At the DFT-r2SCAN level, TiVGeC in P6_3mc shows a density of states at the Fermi energy of 0.43 per eV per atom.
According to DFT-r2SCAN, Mn2AgAu6 in C2/m has a density of states at the Fermi energy of 0.29 per eV per atom.
According to DFT-r2SCAN, K2BaYF8 in I-4m2 has a density of states at the Fermi energy of 0.67 per eV per atom.
According to DFT-r2SCAN, SrLa3Ni8 in R3m has a density of states at the Fermi energy of 0.62 per eV per atom.
According to DFT-r2SCAN, HfRh4Ga3 in P4/mmm has a density of states at the Fermi energy of 0.35 per eV per atom.
At the r²SCAN+U level, Co2Fe3Sn(PO4)6 in P1 shows a density of states at the Fermi energy of 0.23 per eV per atom.
According to DFT-r2SCAN, Sr3Ni2Zn2As4 in P-3m1 has a density of states at the Fermi energy of 0.43 per eV per atom.
According to DFT-r2SCAN, MoRu4Al3 in P4/mmm has a density of states at the Fermi energy of 0.32 per eV per atom.
According to DFT-r2SCAN, NbPd2Au in Pmmn has a density of states at the Fermi energy of 0.61 per eV per atom.
According to DFT-r2SCAN, Ca3HfPt4 in P4/mmm has a density of states at the Fermi energy of 0.42 per eV per atom.
At the r²SCAN+rVV10 level, La8PtSe4S3 in R-3m shows a density of states at the Fermi energy of 0.52 per eV per atom.
At the r²SCAN+rVV10 level, BaAg2F5 in C2/m shows a density of states at the Fermi energy of 0.21 per eV per atom.
According to DFT-r2SCAN, SrPdAgGe2 in I-4m2 has a density of states at the Fermi energy of 0.43 per eV per atom.
According to DFT-r2SCAN, La6CoGa3 in P2_1/c has a density of states at the Fermi energy of 0.97 per eV per atom.
At the DFT-r2SCAN level, LaRh2Sn in Pmmn shows a density of states at the Fermi energy of 0.50 per eV per atom.
At the DFT-r2SCAN level, FeNi2Au in Pmmm shows a density of states at the Fermi energy of 0.48 per eV per atom.
According to DFT-r2SCAN, CrRu4Ga3 in I4/mmm has a density of states at the Fermi energy of 0.82 per eV per atom.
According to DFT-r2SCAN, Pd8Sb2S in C2/m has a density of states at the Fermi energy of 0.35 per eV per atom.
At the DFT-r2SCAN level, Zr2Ti5NbCo2 in P4/mbm shows a density of states at the Fermi energy of 1.11 per eV per atom.
According to DFT-r2SCAN, Ce3ON2 in Immm has a density of states at the Fermi energy of 0.45 per eV per atom.
At the DFT-r2SCAN level, BaMo6S8 in R-3 shows a density of states at the Fermi energy of 0.22 per eV per atom.
According to DFT-r2SCAN, LaMg2Cu2Sn2 in R-3m has a density of states at the Fermi energy of 0.24 per eV per atom.
At the DFT-r2SCAN level, Ti6Ni16Ge7 in Fm-3m shows a density of states at the Fermi energy of 0.59 per eV per atom.
At the r²SCAN+rVV10 level, Sc4SnBiTe2 in P2/m shows a density of states at the Fermi energy of 0.30 per eV per atom.
According to DFT-r2SCAN, SrHg4F12 in Im-3 has a density of states at the Fermi energy of 0.32 per eV per atom.
At the DFT-r2SCAN level, Sc6As3Se2S in C2/m shows a density of states at the Fermi energy of 0.40 per eV per atom.
At the DFT-r2SCAN level, MnFe in Imma shows a density of states at the Fermi energy of 0.51 per eV per atom.
At the r²SCAN+rVV10 level, Ag2HgGeSe4 in I-42m shows a density of states at the Fermi energy of 0.003 per eV per atom.
At the DFT-r2SCAN level, Ba5Pt2In in Immm shows a density of states at the Fermi energy of 0.87 per eV per atom.
According to r²SCAN+U, Ba3Mn2WO9 in P-3m1 has a density of states at the Fermi energy of 0.025 per eV per atom.
At the DFT-r2SCAN level, La4Zn2Al in R-3m shows a density of states at the Fermi energy of 0.75 per eV per atom.
At the DFT-r2SCAN level, YRhGa3Ge in I4mm shows a density of states at the Fermi energy of 0.25 per eV per atom.